calcium magnesium tantalum nitride (CaMgTa2N4) in I-4m2, tetragonal was studied in PBE, where its electronic density of states near the Fermi level (within about 0.2 eV) equals 0.282 states/eV per atom.

Within PBEsol, the Fe-Mn-Pt-Ni compound Fe2MnPt3Ni2 in Pmmm, orthorhombic (remark: not the ground state) is found to have an electronic density of states near the Fermi level (within about 0.2 eV) of 0.853 states/eV per atom, a spin polarisation in the vicinity of the Fermi level of -31.65 % and a largest on-site spin moment of 3.122 Bohr magnetons.

Within optB88-vdW, epsilon-FeSi-type nickel monosilicide (-1.2% uniaxial strain along [001]) is found to have an electronic density of states near the Fermi level (within about 0.2 eV) of 0.324 states/eV per atom.

Hf2CN in P4/mmm, tetragonal was studied in PBEsol, where its electronic density of states near the Fermi level (within about 0.2 eV) equals 0.215 states/eV per atom and its average v_F equals 9.161 10⁵ m/s.

Co2PtSi6 in P-3m1 (on the lattice of Co2NiSi6) was studied in PBEsol, where its electronic density of states near the Fermi level (within about 0.2 eV) equals 0.210 states/eV per atom.

Within PBE, Nb2AlC MAX phase in P63/mmc (-3% biaxial strain in the (11-20) plane, other dimensions held) is found to have an electronic density of states near the Fermi level (within about 0.2 eV) of 0.369 states/eV per atom, a strain energy per atom of 36.76 meV atom⁻¹ and a ⟨σ_∥⟩ (tension positive) of -14.36 GPa.

Within revTPSS, WMoO5 in Amm2 (+2.4% biaxial strain in the (001) plane) is found to have an electronic density of states near the Fermi level (within about 0.2 eV) of 0.408 states/eV per atom.

Within r2SCAN, MoReS2Te2 in P-6m2, hexagonal is found to have an electronic density of states near the Fermi level (within about 0.2 eV) of 0.305 states/eV per atom.

Within PW91, rock-salt zirconium nitride is found to have an electronic density of states near the Fermi level (within about 0.2 eV) of 0.335 states/eV per atom and an average v_F of 10.14 10⁵ m/s.

Li4NbO4 in I4/m (+0.5% uniaxial strain along [100]) was studied in PBE, where its electronic density of states near the Fermi level (within about 0.2 eV) equals 0.032 states/eV per atom, its strain energy per atom equals 0.055 meV atom⁻¹ and its uniaxial stress σ (positive in tension) equals 0.385 GPa.

Within PBEsol, platinum nickel germanide (PtNiGe3) in P3m1, trigonal is found to have an electronic density of states near the Fermi level (within about 0.2 eV) of 0.483 states/eV per atom, a Drude ħω_p (rms average over x, y and z) of 6.519 eV, an ω_p (basal plane) of 6.777 eV, an intraband plasma frequency ω_p (E ∥ c) of 5.970 eV, a ρ_0λ averaged over transport directions of 8.878 10⁻¹⁶ Ω m² and a (ρλ)_ab of 8.249 10⁻¹⁶ Ω m².

Within r2SCAN, the V-Pt-Ni compound VPtNi in Imm2, orthorhombic is found to have an electronic density of states near the Fermi level (within about 0.2 eV) of 0.792 states/eV per atom and an average v_F of 3.665 10⁵ m/s.

Hf2ZrCN2 in Imm2, orthorhombic was studied in WC, where its electronic density of states near the Fermi level (within about 0.2 eV) equals 0.265 states/eV per atom.

Within LDA, the Cu-Al compound CuAl3 in Pm-3m, cubic is found to have an electronic density of states near the Fermi level (within about 0.2 eV) of 0.352 states/eV per atom and an average v_F of 12.21 10⁵ m/s.

Within PBE, titanium germanide (TiGe3) in Pm-3n, cubic is found to have an electronic density of states near the Fermi level (within about 0.2 eV) of 1.060 states/eV per atom, a spin polarisation in the vicinity of the Fermi level of 13.87 % and a largest on-site spin moment of 0.223 Bohr magnetons.

Within revPBE, copper indium oxide in P4mm, tetragonal (at 8 GPa) is found to have an electronic density of states near the Fermi level (within about 0.2 eV) of 0.267 states/eV per atom and an average v_F of 6.054 10⁵ m/s.

Within r2SCAN+D3(BJ), aluminum phosphide in P-6m2, hexagonal is found to have an electronic density of states near the Fermi level (within about 0.2 eV) of 0.273 states/eV per atom, an average v_F of 12.38 10⁵ m/s and an E − E_ZB of 576.5 meV atom⁻¹.

Within PBEsol, ordered NiGe0.25Si0.75 in R3, rhombohedral (+1% biaxial strain in the (0001) plane, other dimensions held) is found to have an electronic density of states near the Fermi level (within about 0.2 eV) of 0.346 states/eV per atom, a strain energy per atom of 2.897 meV atom⁻¹ and a ⟨σ_∥⟩ (tension positive) of 3.940 GPa.

Within r2SCAN, KHgCl3 in Pm-3m is found to have an electronic density of states near the Fermi level (within about 0.2 eV) of 0.036 states/eV per atom.

Within SCAN, δ-niobium nitride (remark: doubtful) is found to have an electronic density of states near the Fermi level (within about 0.2 eV) of 0.422 states/eV per atom.

beta-nickel monoaluminide (-1.6% biaxial strain in the (110) plane) was studied in PBE, where its electronic density of states near the Fermi level (within about 0.2 eV) equals 0.406 states/eV per atom, its average v_F equals 7.379 10⁵ m/s, its strain energy per atom equals 6.184 meV atom⁻¹ and its ⟨σ_∥⟩ (tension positive) equals -5.430 GPa.

Experimentally, Fe (Im-3m) has a shear modulus of 80 GPa (average value for common material). Experimentally, Fe (bcc, Im-3m) has a Young's modulus of 197 GPa. iron in Fm-3m, cubic was studied in PBEsol (remark: doubtful), where its electronic density of states near the Fermi level (within about 0.2 eV) equals 1.632 states/eV per atom, its average v_F equals 3.708 10⁵ m/s, its polycrystalline shear modulus in the Voigt-Reuss-Hill approximation equals 193.1 GPa, its E_Hill equals 481.7 GPa, its elastic stiffness constant C11 equals 471.9 GPa and its elastic stiffness constant C12 equals 241.3 GPa.

hafnium indium nitride (Hf3InN4) in Pm-3m, cubic was studied in PBE, where its electronic density of states near the Fermi level (within about 0.2 eV) equals 0.278 states/eV per atom, its polycrystalline shear modulus in the Voigt-Reuss-Hill approximation equals 108.5 GPa, its E_Hill equals 279.9 GPa, its elastic stiffness constant C11 equals 428.8 GPa, its elastic stiffness constant C12 equals 118.3 GPa and its elastic stiffness constant C44 equals 85.11 GPa.

iridium palladium nickel silicide (IrPdNi2Si4) in Pm, monoclinic (+1% biaxial strain in the (010) plane) was studied in PBEsol, where its electronic density of states near the Fermi level (within about 0.2 eV) equals 0.281 states/eV per atom, its strain energy per atom equals 1.198 meV atom⁻¹ and its ⟨σ_∥⟩ (tension positive) equals 1.452 GPa.